First-principles data

At the DFT-PBEsol level, a (10-10)-oriented surface of lutetium trifluoride (LuF3) (space group P-3m1) (6.6 Å film) shows an electron affinity of 1.98 eV.